DFT results

- gallium zinc oxide (amorphous, 1 Ga per 5 Zn), Zn atom (bonded to 4 O; 3.98 Å from the defect) at an O vacancy (charge 0; the missing O was bonded to 2 Ga and 1 Zn; nearest metals Ga at 1.6 Å, Ga at 1.8 Å, Zn at 2.5 Å, Zn at 3.0 Å and Zn at 3.4 Å): LAK on r2SCAN geometries (remark: such values missed their lab check; a learned potential made the glass; the sign means little, as η is near 1) quadrupole coupling C_Q of ⁶⁷Zn 7.9 MHz
- gallium zinc oxide (amorphous, 1 Ga per 2 Zn), Zn atom (bonded to 4 O; 3.79 Å from the defect) at interstitial H (charge -1; as H on metal; nearest metals Zn at 1.6 Å, Zn at 1.6 Å, Ga at 3.0 Å, Zn at 3.5 Å and Zn at 3.6 Å): LAK on r2SCAN geometries (remark: such values missed their lab check; a learned potential made the glass; usually not the lowest form at this charge; includes a lasting rearrangement of the glass) quadrupole coupling C_Q of ⁶⁷Zn 23.1 MHz